OFR2 gives the Sc_Nb defect in Cu3Au-type NbIr₃ (1 in 8) a DOS within ~0.4 eV of E_F of 0.489 states/eV per atom.
AM05 predicts that RuNiGaAl (Pmmm) has a DOS within ~0.4 eV of E_F of 0.332 states/eV per atom.
r2SCAN-L gives the W_Mo defect (site 1 of 2) in TaMo₃Se₆Te₂ (P6̄m2) (1 in 12) (remark: doubtful: the cells may differ in a second way, such as a distortion that only some of them made, so their differences needn't come from the stated change) a DOS within ~0.4 eV of E_F of 0.224 states/eV per atom.
r2SCAN predicts that the V_Cr[0] defect in CrTi₃C₂N₂ (P4mm) (32-atom cell) has a DOS within ~0.4 eV of E_F of 0.185 states/eV per atom, a near-E_F spin polarization of -18.93 %, a total magnetization of the cell of 2.575 μ_B and a max. atomic spin moment m_s of 2.259 μ_B.
LDA gives Sr₃Pt (P6₃22) (remark: doubtful: the average over energy may be far from the value at the Fermi level itself, and can even change the other way) a DOS within ~0.4 eV of E_F of 0.611 states/eV per atom.
r2SCAN predicts that the V_W[0] defect (next to 6 C) in TaWCN (P6̄m2) (32-atom cell) has a DOS within ~0.4 eV of E_F of 0.213 states/eV per atom.
PBEsol gives Ni2In3Sb (Fmm2) a DOS within ~0.4 eV of E_F of 0.477 states/eV per atom.
rVV10 gives the P_Se defect (site 1 of 4) in VSnS₂Se₂ (Pm) (12.5% P) a DOS within ~0.4 eV of E_F of 0.488 states/eV per atom, a near-E_F spin polarization of 26.22 %, a total magnetization of the cell of 1.732 μ_B and a max. atomic spin moment m_s of 0.776 μ_B.
PBEsol gives IrCo₂Al₃ (P4/mmm) a DOS within ~0.4 eV of E_F of 0.379 states/eV per atom, a near-E_F spin polarization of 8.99 % and a max. atomic spin moment m_s of 0.141 μ_B.
vdW-DF3-opt1 predicts that the C_Sn defect in diamond cubic tin (1 in 32) has a DOS within ~0.4 eV of E_F of 0.137 states/eV per atom.
LAK predicts that MoCr₂ (Fd3̄m) has a DOS within ~0.4 eV of E_F of 1.180 states/eV per atom.
PBEsol gives CuMn₂Se₄ (Fd3̄m) a DOS within ~0.4 eV of E_F of 0.645 states/eV per atom, a near-E_F spin polarization of -36.37 % and a max. atomic spin moment m_s of 2.561 μ_B.